Computed values

r²SCAN run on amorphous oxide with a metal composition of In:Ga:Zn = 3:1:2, In atom (neighbours O at 2.10, 2.20, 2.23, 2.24 and 2.25 Å; H at 1.96 Å; nearest metal Zn at 3.08 Å; 1.96 Å from the defect) at an O vacancy holding one H (charge -1; as H on metal; the missing O was bonded to 3 In; nearest metals In at 1.5 Å, In at 2.2 Å, Ga at 2.5 Å, In at 2.7 Å and In at 3.5 Å) (remark: not checked against measurements; a learned potential made the glass; it may ionize in a larger cell; metals trap two of the electrons, and in HSE06 such forms are almost never as stable as charge +1; includes a lasting rearrangement of the glass; without the cell's charged background, about 0.2 eV higher per unit of positive charge; with the core hole its sign may differ) finished: initial-state ΔBE(In 1s) vs. the In mean in the defect-free film = 0.10 eV, initial-state indium 1s core-electron binding energy minus that of the same atom without the defect = 0.37 eV
transition-state theory on PBE0-D3(BJ) run on the gas-phase reaction GeH3(OtBu) → GeH2 + tBuOH (remark: not checked against measurements) finished: log10 k_uni (s⁻¹) in the high-pressure limit at 200 °C = -11.3, log10 k_uni (s⁻¹) in the high-pressure limit at 300 °C = -7.0, log10 k_uni (s⁻¹) in the high-pressure limit at 400 °C = -3.9
r2SCAN ΔSCF run on amorphous InGaZnO4, O atom (of a hydroxyl; neighbours In at 2.19 Å (which has 6 O), In at 2.21 Å (5 O), In at 2.30 Å (5 O); H at 0.971 Å; 0.97 Å from the defect) at an O vacancy holding two H (charge +2; as one H on metal and a hydroxyl; the missing O was bonded to 2 Ga and 1 Zn; nearest metals Ga at 2.0 Å, Zn at 2.1 Å, Ga at 2.5 Å, Ga at 3.1 Å and In at 3.4 Å) (remark: a learned potential made the glass; without the cell's charged background, about 0.2 eV higher per unit of positive charge) finished: ΔEB(O 1s) with respect to the pristine-film O average = 1.62 eV
r²SCAN run on amorphous oxide with a metal composition of In:Ga:Zn = 5:1:6, Zn atom (neighbours O at 1.88, 1.94 and 2.11 Å; H at 1.62 Å; nearest metal Zn at 2.72 Å; 1.62 Å from the defect) at interstitial H (charge -1; as H on metal; nearest metals Zn at 1.6 Å, In at 2.0 Å, Zn at 3.0 Å, Ga at 3.1 Å and Zn at 3.2 Å) (remark: not checked against measurements; a learned potential made the glass; usually not the lowest form at this charge; without the cell's charged background, about 0.2 eV higher per unit of positive charge; with the core hole its sign may differ) finished: initial-state ΔBE(Zn 1s) vs. the Zn mean in the defect-free film = 0.47 eV, initial-state zinc 1s core-electron binding energy minus that of the same atom without the defect = 0.61 eV